According to LDA, MnFe2Rh (I4/mmm) (remark: doubtful: it includes the strain energy of another functional's geometry) has an energy of formation of 0.1 eV per atom. At the LDA level, ordered Ga0.75Al0.25 (Pm-3m) shows a volume of 17 Å³ per atom. According to PBEsol, Ti2CrFe (Fm-3m) (remark: without LO-TO splitting) has a top optical phonon of 273 cm⁻¹. At the rVV10 level, WHf3O8 (P-6m2) shows a lowest optical phonon at the zone centre (negative if imaginary) of -45.78 cm⁻¹. At the PET-OMat-S+D3(BJ) (machine-learned potential) level, AgMn2GaSe4 (I-42m) (remark: not the ground state) shows a bulk modulus of 56 GPa. According to AM05, Sc3Zn (I4/mmm) has an energy of formation of -0.1 eV per atom. According to MACE-MPA-0 (machine-learned potential), NiSiO3 (R-3) ([0001] axis strained uniaxially by -1.5%) has a lowest optical phonon at the zone centre (negative if imaginary) of 166.2 cm⁻¹. According to r2SCAN, Ag8SF6 (R-3) has a mean electron mass of 0.36 electron masses. According to PBEsol, RbInO2 (R-3m) has a shear modulus (Hill average) of 48.22 GPa, a Young's modulus (Hill average) of 123.7 GPa, an elastic constant C11 of 175.4 GPa, an elastic constant C12 of 71.54 GPa and an elastic constant C13 of 47.40 GPa. According to HISS, ordered Ta0.25Nb0.75Mo (Pmmm) (remark: without LO-TO splitting) has a top optical phonon of 264 cm⁻¹. According to PBEsol, SrFeCoSi2 (I-4m2) (+1.5% biaxial strain in the (001) plane) has a density of states within about 0.2 eV of the Fermi level of 0.592 states/eV per atom, an energy relative to the unstrained cell of 5.372 meV/atom and a mean in-plane stress, positive in tension of 3.570 GPa. According to PBEsol, Ti2Ni2GeSi (R3m) has an elastic Debye temperature of 542.0 K. According to r2SCAN+D3(BJ), Ba2AlO3Cl (P4/nmm) has a hole mass (harmonic mean over directions) of 1.544 m_e. According to r2SCAN, Na2VI3F (Immm) has a lowest optical phonon at the zone centre (negative if imaginary) of -30.95 cm⁻¹. According to optB88-vdW, CoNiB2 (Amm2) (P = 12 GPa) has a density of states within about 0.2 eV of the Fermi level of 0.499 states/eV per atom and a mean Fermi velocity of 3.383 10⁵ m/s. According to rVV10, Ge3Bi2S6 (R3m) has an energy of formation of -0.4 eV per atom. According to r2SCAN, Mg2LiInSe4 (Cm) has a static permittivity of 8. At the HSE06 level, ScZr3 (P-6m2) (at the lattice parameters of YZr3) shows a computed band gap of 0.0 eV. According to HSE06, LuMoN3 (Ama2) has a computed band gap of 2.0 eV. At the r2SCAN-L level, Y2RhGe (Amm2) (remark: doubtful: it includes the strain energy of another functional's geometry) shows an energy of formation of -0.9 eV per atom. At the HSE12s level, RuRhAu2 (I-4m2) shows a volume of 15 Å³ per atom. At the PBEsol+DMFT level, ScMnRh2 (P4/mmm) shows a largest lasting moment of a d shell in the paramagnet of 3.941 μB and a largest instantaneous moment of a d shell of 4.047 μB. At the r2SCAN level, Be2Cd2SeTe3 (Amm2) shows a lowest optical phonon at the zone centre (negative if imaginary) of 37.59 cm⁻¹, a mean electronic relative permittivity of 7.083 and a long-wavelength refractive index (mean over directions) of 2.661. According to PBEsol, CaPdCu (Imma) has a volume of 17 Å³ per atom. At the rVV10 level, Zr2Ti2Se7S (Cm) shows a volume of 24 Å³ per atom. At the MACE-MPA-0 (machine-learned potential) level, V6PtCd (Pm-3) shows a volume of 15 Å³ per atom. At the r2SCAN level, ordered AuIn0.5Ga0.5Te2 (I-42m) shows a lowest optical phonon at the zone centre (negative if imaginary) of 11.15 cm⁻¹. According to LDA, Sc3PdGa5 (P-62m) has a volume of 17 Å³ per atom. At the r2SCAN level, ordered Si0.875Ge0.125 (P-43m) shows a highest zone-centre vibration of the computed cell of 506.6 cm⁻¹ and an energy of mixing from Ge and Si in the Fd-3m structure of 4.107 meV/atom. According to HSE06, LaOsH6 (R-3m) (remark: doubtful: the result may have an error that comes from the set-up or the analysis) has a largest spin moment on one atom of 0.452 μB. According to HISS+SOC, hexagonal Sb2Te (P-3m1) (+3% biaxial strain in the (0001) plane, other dimensions held) (remark: doubtful) has a computed smallest direct gap of 0.418 eV. According to HISS, La2Ni2Al (Immm) has a density of states within about 0.2 eV of the Fermi level of 0.507 states/eV per atom.